DFT results

We ran r2SCAN+D3(BJ) on La4SiGeBr4 (P2/m) (+3.6% shear strain between [100] and [010]) and found that its calculated smallest direct gap is 0.478 eV.

We ran r2SCAN meta-GGA on rhombohedral Sc<sub>6</sub>WO<sub>12</sub> (R-3) (remark: doubtful) and found that its electron effective mass is 4.66 m_e.

We ran AM05+U on infinite-layer YNiO<sub>2</sub> (remark: doubtful) and found that its largest spin moment on one atom is 0.000 μB.

When trigonal Y<sub>2</sub>ZrC<sub>3</sub> (P-3m1) is calculated with HSE06 hybrid DFT (remark: doubtful: it includes the strain energy of another functional's geometry), the formation energy is -0.29 eV/atom.

When tetragonal MgCd<sub>2</sub>Zn<sub>2</sub>O<sub>5</sub> (I-4m2) ((001) in-plane biaxial strain of +1.6%, no out-of-plane cell relaxation) is calculated with HSE06 hybrid DFT, the calculated smallest direct gap is 1.904 eV and the median energy of the optical transitions is 8.255 eV.

When trigonal CsInVCl<sub>6</sub> (P312) (ferromagnetic alignment) is calculated with r2SCANh, the calculated band gap is 2.14 eV.

We ran MACE-MPA-0 (machine-learned potential) on rhombohedral In<sub>5</sub>N<sub>4</sub>As (R3m) (remark: without LO-TO splitting) and found that its highest zone-center phonon is 534 cm-1.

When tetragonal Cs<sub>2</sub>N<sub>3</sub>I (P4/mbm) is calculated with DFT (PBEsol), the elastic constant C33 is 23.90 GPa, the elastic constant C44 is 8.35 GPa, the Poisson's ratio (Hill average) is 0.263, the longitudinal speed of sound in a polycrystal is 2.520 km/s, the transverse speed of sound in a polycrystal is 1.429 km/s and the elastic Debye temperature is 153.7 K.

When tetragonal Pb<sub>2</sub>CdS<sub>3</sub> (I4/mmm) is calculated with SevenNet-0 (machine-learned potential), the volume is 25.4 Å³/atom.

When tetragonal CaLaRh<sub>4</sub>Ge<sub>4</sub> (P4/mmm) is calculated with HSE06 hybrid DFT, the density of states within about 0.2 eV of the Fermi level is 0.303 states/eV per atom.

When cubic CuZn<sub>7</sub> (Fm-3m) is calculated with DFT (PBEsol), the density of states within about 0.2 eV of the Fermi level is 0.306 states/eV per atom.

We ran DFT (PBEsol) on tetragonal Mn<sub>5</sub>Ga<sub>2</sub>Ge (I-4m2) (under biaxial strain of +1% in the (001) plane) (remark: not the ground state) and found that its strain normal to the (001) plane is -1.775 %.